First-principles data

Q: What does r2SCAN+rVV10 give for Ta₂Si(211)/Cu(100), fit 4?
A: The work of separation is 3.91 J m-2, the minimum interfacial distance is 2.27 angstrom and the contact potential difference Φ(Ta₂Si) − Φ(Cu) is -0.227 eV.

Task: estimate the r2SCAN+rVV10 result for Fm-3m Pt(100) on I4/mmm Pt2Si(112).
Answer: work of separation 3.91 J m-2, minimum interfacial distance 2.35 angstrom and contact potential difference Φ(Pt) − Φ(Pt₂Si) 0.545 eV

Task: estimate the r2SCAN+rVV10 result for ScSe(100)/δ-NbN(100).
Answer: work of separation 1.35 J m-2, minimum interfacial distance 2.14 angstrom and contact potential difference Φ(ScSe) − Φ(NbN) -0.156 eV

Task: estimate the r2SCAN+rVV10 result for IrO₂(100)/Ag₃PS₄(100) (remark: this method failed a lab check: work of separation).
Answer: work of separation 1.57 J m-2

Q: What does r2SCAN+rVV10 give for Pm-3m FeCo(110) on I4/mmm Hf3Te2(001)?
A: The work of separation is 1.19 J m-2, the minimum interfacial distance is 2.51 angstrom and the contact potential difference Φ(FeCo) − Φ(Hf₃Te₂) is 0.915 eV.

Task: estimate the r2SCAN+rVV10 result for P-4m2 InGaAs2(001) [zincblende (100)] on P4/nmm SnO(001).
Answer: work of separation 0.235 J m-2, minimum interfacial distance 2.95 angstrom and interface dipole barrier 0.664 eV

Q: What does r2SCAN+rVV10 give for Zn(0001)/Rh(111)?
A: The work of separation is 4.05 J m-2, the minimum interfacial distance is 2.59 angstrom and the contact potential difference Φ(Zn) − Φ(Rh) is -0.901 eV.

Q: What does r2SCAN+rVV10 give for GaSb(110)/BaSnO₃(110), fit 2?
A: The work of separation is 1.32 J m-2, the minimum interfacial distance is 1.92 angstrom and the interface dipole barrier is 0.0553 eV.

Q: What does r2SCAN+rVV10 give for LaAsTe(001)/MgTiO₃(0001)?
A: The work of separation is 1.02 J m-2, the minimum interfacial distance is 2.58 angstrom and the interface dipole barrier is 1.30 eV.

Q: What does r2SCAN+rVV10 give for monoclinic Ga₂O₃(100)/InGaAs₂(100) [zincblende (110)], fit 2?
A: The work of separation is 0.493 J m-2, the minimum interfacial distance is 2.23 angstrom and the interface dipole barrier is 0.235 eV.

Q: What does r2SCAN+rVV10 give for Ag(110)/NaHF₂(01-12) (remark: this method failed a lab check: work of separation)?
A: The work of separation is 0.313 J m-2.

Q: What does r2SCAN+rVV10 give for Pm-3m VRh3(110) on Pm-3m LaAlO3(110) (remark: this method failed a lab check: work of separation)?
A: The work of separation is 2.47 J m-2.

Q: What does r2SCAN+rVV10 give for Im-3m Nb(110) on Fm-3m PtIn2(111)?
A: The work of separation is 2.59 J m-2, the minimum interfacial distance is 2.71 angstrom and the contact potential difference Φ(Nb) − Φ(PtIn₂) is 0.408 eV.

Q: What does r2SCAN+rVV10 give for Fm-3m Ca(111) on Fm-3m Au(111), fit 2?
A: The work of separation is 2.64 J m-2, the minimum interfacial distance is 2.73 angstrom and the contact potential difference Φ(Ca) − Φ(Au) is -2.14 eV.

Q: What does r2SCAN+rVV10 give for KErTe₂(10-14)/Si(110)?
A: The work of separation is 0.798 J m-2, the minimum interfacial distance is 2.61 angstrom and the interface dipole barrier is -1.62 eV.

Q: What does r2SCAN+rVV10 give for Ti₂AlC(0001)/Hf₂S(0001)?
A: The work of separation is 4.00 J m-2, the minimum interfacial distance is 2.83 angstrom and the contact potential difference Φ(Ti₂AlC) − Φ(Hf₂S) is 0.275 eV.

Q: What does r2SCAN+rVV10 give for Li(110)/V₃B₂(201), fit 2?
A: The work of separation is 2.26 J m-2, the minimum interfacial distance is 2.24 angstrom and the contact potential difference Φ(Li) − Φ(V₃B₂) is -1.37 eV.

Task: estimate the r2SCAN+rVV10 result for orthorhombic BaTiO₃(100)/CdSnP₂(110), fit 3.
Answer: work of separation 0.697 J m-2, minimum interfacial distance 2.05 angstrom and interface dipole barrier -0.0765 eV

Task: estimate the r2SCAN+rVV10 result for Fm-3m VN(100) on F-43m InP(110), fit 2 (remark: this method failed a lab check: work of separation).
Answer: work of separation 0.854 J m-2

Q: What does r2SCAN+rVV10 give for Sn(100) on CaF₂(110) (remark: this method failed a lab check: a work of adhesion's change between two substrates)?
A: The work of separation is 0.340 J m-2, the work of adhesion W_ad (at most 2γ_metal) is 0.344 J m-2 and the contact angle is 115 degrees.

Q: What does r2SCAN+rVV10 give for InGaAs₂(112) [zincblende (110)]/Zn₂SnO₄(010) [spinel (110)]?
A: The work of separation is 1.68 J m-2, the minimum interfacial distance is 1.89 angstrom and the interface dipole barrier is 0.254 eV.

Task: estimate the r2SCAN+rVV10 result for TbAs(100)/Au(111), fit 3.
Answer: work of separation 1.60 J m-2, minimum interfacial distance 2.60 angstrom and contact potential difference Φ(TbAs) − Φ(Au) -1.30 eV

Task: estimate the r2SCAN+rVV10 result for PdCu₃(100)/monoclinic BiVO₄(010) (remark: this method failed a lab check: work of separation).
Answer: work of separation 1.22 J m-2

Task: estimate the r2SCAN+rVV10 result for BaSiO₃(001)/CaS(100).
Answer: work of separation 0.615 J m-2, minimum interfacial distance 2.34 angstrom and interface dipole barrier -1.19 eV